formula	symmetry	system	functional	result
Zn2PdHf	F-43m, no. 216	neutral missing Zn atom (v_{Zn}) (next to 4 Hf and 4 Zn), 32-atom cell	DFT-PBEsol	density of states within about 0.4 eV of the Fermi level 0.471 states/eV per atom
V5Al4	I4/mmm	-	DFT-r2SCAN	density of states within about 0.4 eV of the Fermi level 0.600 states/eV per atom
Pd2AuBi	Fm-3m	Sb substituting for Bi, 1 in 8	DFT-HSE06	density of states within about 0.4 eV of the Fermi level 0.289 states/eV per atom
Ni4GeSi	P4mm	Pt substituting for Ni (12-fold site), 1 in 16	DFT-PBEsol	density of states within about 0.4 eV of the Fermi level 0.311 states/eV per atom
Ga2YSb	P4/mmm, no. 123	Al-for-Sb substitution (Al_{Sb}), 1 in 8	DFT-r2SCAN	density of states within about 0.4 eV of the Fermi level 0.370 states/eV per atom
GaNi3Ca2Si4	P-4m2, no. 115	Sr-for-Ca substitution (Sr_{Ca}), 1 in 8	DFT-r2SCAN	density of states within about 0.4 eV of the Fermi level 0.383 states/eV per atom
Cu7Co7Ru2	P3m1, no. 156	-	optB88-vdW	density of states within about 0.4 eV of the Fermi level 0.871 states/eV per atom; spin polarisation near the Fermi level -39.27 %; largest spin moment on one atom 1.614 μB
Ir4ZrCaSi4	P4/mmm, no. 123	Pd-for-Ir substitution (Pd_{Ir}), 1 in 12	BEEF-vdW	density of states within about 0.4 eV of the Fermi level 0.335 states/eV per atom
Hf3PtSe8	P-3m1	neutral Se vacancy (site 4 of 4), 36-atom cell	rVV10	density of states within about 0.4 eV of the Fermi level 0.301 states/eV per atom
AuAgTe	C2/m, no. 12	S-for-Te substitution (S_{Te}), 12.5% S	vdW-DF3-opt2	density of states within about 0.4 eV of the Fermi level 0.209 states/eV per atom
Hf5In3	P63/mcm	Ta substituting for Hf (8-fold site), 1 in 20	DFT-HSE06	density of states within about 0.4 eV of the Fermi level 0.576 states/eV per atom
Al5Ga	P-3m1, no. 164	Pb-for-Ga substitution (Pb_{Ga}), 1 in 4	DFT (LDA)	density of states within about 0.4 eV of the Fermi level 0.422 states/eV per atom
Au3Ca4Sb	I4/mmm, no. 139	neutral Sb-on-Au antisite defect (Sb_{Au}) (8-fold site), 32-atom cell	DFT-PBEsol	density of states within about 0.4 eV of the Fermi level 0.387 states/eV per atom
Bi3Ba7O2	I4/mmm, no. 139	neutral missing Bi atom (v_{Bi}) (12-fold site), 24-atom cell	DFT-r2SCAN	density of states within about 0.4 eV of the Fermi level 0.681 states/eV per atom
Pb2Si4CGe5	R3, no. 146	-	DFT-HSE06	density of states within about 0.4 eV of the Fermi level 0.229 states/eV per atom
NiTiC	P-62m, no. 189	-	DFT-r2SCAN	density of states within about 0.4 eV of the Fermi level 0.474 states/eV per atom